{"compound": "(11-20)-oriented GeSnSTe surface", "space_group": "R3m, #160", "system": "4.2 Å film", "method": "PBE", "ionization energy [eV]": 4.83}
{"compound": "MnPS3", "system": "neutral manganese vacancy in a sheet, 30-atom cell", "method": "HSE03", "remark": "not the ground state; doubtful: the step to a band edge, which was taken from another method's bands, may not hold here", "ionization energy [eV]": 6.38}
{"compound": "Bi2MnS4", "space_group": "R-3m, #166", "system": "ultrathin sheet, 2 layers", "method": "rev-vdW-DF2", "ionization energy [eV]": 5.74}
{"compound": "(010)-oriented Ga2GeSiO7 surface", "space_group": "Cm, #8", "system": "8.2 Å film", "method": "HSE06@PBE", "ionization energy [eV]": 9.07}
{"compound": "SnPtSSe3", "space_group": "C2/m", "system": "sheet, 1 layer", "method": "HSE06@PBE", "remark": "doubtful", "ionization energy [eV]": 5.85}
{"compound": "ScSbSeTe2", "system": "neutral tellurium-on-antimony antisite in a sheet, 35-atom cell", "method": "PBEsol", "remark": "doubtful", "ionization energy [eV]": 4.74}
{"compound": "beta-GaSe", "space_group": "P63/mmc", "system": "sheet, 2 layers", "method": "HSE06", "ionization energy [eV]": 5.93, "measured": "GaSe (phase not stated): ionisation energy 5.4 eV"}
{"compound": "GeSb2Se2Te2", "space_group": "R3m, #160", "system": "ultrathin sheet, 1 layer", "method": "rev-vdW-DF2", "remark": "doubtful", "ionization energy [eV]": 5.90}
{"compound": "AuBr", "space_group": "P42/ncm, #138", "system": "ultrathin sheet, 4 layers", "method": "r²SCAN+D3(BJ)", "ionization energy [eV]": 5.50}
{"compound": "(001)-oriented rock salt MgO surface", "system": "4.2 Å film", "method": "LDA", "ionization energy [eV]": 5.57, "measured": "MgO (Fm-3m): ionisation energy 6.7 eV (MIES)"}
{"compound": "(0001)-oriented hexagonal La2O3 surface", "system": "6.2 Å film", "method": "r²SCAN+D3(BJ)-ATM", "ionization energy [eV]": 5.80}
{"compound": "(10-10)-oriented ZnBaO2 surface", "space_group": "P3121, #152", "system": "17.0 Å film", "method": "vdW-DF-C09", "ionization energy [eV]": 3.63}
{"compound": "(100)-oriented Nb2MgO6 surface", "space_group": "P-421m, #113", "system": "9.5 Å film", "method": "HSE06@PBE", "ionization energy [eV]": 8.94}
{"compound": "(010)-oriented Sn2Ge2SeTe3 surface", "space_group": "Cm, #8", "system": "4.3 Å film", "method": "PBE", "ionization energy [eV]": 4.63}
{"compound": "(001)-oriented rock salt SnTe surface", "space_group": "Fm-3m, #225", "system": "12.5 Å film", "method": "PBEsol", "ionization energy [eV]": 3.96}
{"compound": "BiSbTe3", "space_group": "R3m, #160", "system": "ultrathin sheet, 1 layer", "method": "LDA", "ionization energy [eV]": 5.13}
{"compound": "(11-20)-oriented ordered In0.5Al0.5Sb surface", "space_group": "R3m, #160", "system": "11.4 Å film", "method": "r²SCAN+rVV10", "ionization energy [eV]": 4.94}
{"compound": "chalcopyrite AgGaS2", "space_group": "I-42d", "system": "(110) surface, 5.9 Å film", "method": "HSE06@PBE", "ionization energy [eV]": 6.78}
{"compound": "(0001)-oriented beta-Ge3N4 surface", "space_group": "P63/m, #176", "system": "7.7 Å film", "method": "revPBE+D3(BJ)", "ionization energy [eV]": 5.86}
{"compound": "(010)-oriented ordered Sc0.5Al0.5N surface", "space_group": "Pna21, #33", "system": "6.8 Å film", "method": "r²SCAN+rVV10", "ionization energy [eV]": 4.78}
{"compound": "Al2CTe", "system": "(11-20) film, about 7 Å thick (on the ordered crystal's own axes), with Se for the outermost Te", "method": "WC", "ionization energy [eV]": 4.97}
{"compound": "(11-20)-oriented wurtzite ZnO surface", "space_group": "P63mc, #186", "system": "4.9 Å film", "method": "LDA", "ionization energy [eV]": 6.46, "measured": "ZnO (P63mc): ionisation energy 7.82 eV (photoemission threshold)"}
{"compound": "Cd2PCl", "space_group": "P3m1", "system": "(11-20) surface, 6.5 Å film", "method": "HSE06", "ionization energy [eV]": 5.79}
{"compound": "Na2HCl", "system": "slab model of the (11-20) surface, about 7 Å thick ({110} on the underlying cubic axes), with I for the outermost Cl", "method": "LDA", "ionization energy [eV]": 5.46}
{"compound": "(001)-oriented CsSbO2 surface", "space_group": "C2/c, #15", "system": "9.4 Å film", "method": "LDA", "ionization energy [eV]": 4.64}
{"compound": "MgGeBr6", "space_group": "R3, #146", "system": "ultrathin sheet, 2 layers", "method": "PBE+D3(BJ)", "ionization energy [eV]": 7.07}
{"compound": "BiSbI6", "space_group": "R3", "system": "sheet, 1 layer", "method": "r²SCAN+D3(BJ)", "ionization energy [eV]": 6.41}
{"compound": "(010)-oriented Bi3SbSe2Te4 surface", "space_group": "Cm, #8", "system": "4.3 Å film", "method": "PBEsol", "ionization energy [eV]": 4.90}
{"compound": "(11-20)-oriented ordered CdS0.5Se0.5 surface", "space_group": "P3m1, #156", "system": "4.3 Å film", "method": "HSEsol", "ionization energy [eV]": 6.70}
{"compound": "(110)-oriented Li2GeO3 surface", "space_group": "Cmc21, #36", "system": "9.5 Å film", "method": "RPBE", "ionization energy [eV]": 5.52}
{"compound": "GeS2", "space_group": "P42/nmc, #137", "system": "ultrathin sheet, 4 layers", "method": "r²SCAN+D3(BJ)", "ionization energy [eV]": 5.91}
{"compound": "GeSb2SeTe3", "system": "ultrathin sheet", "method": "PBE", "remark": "doubtful", "ionization energy [eV]": 5.80}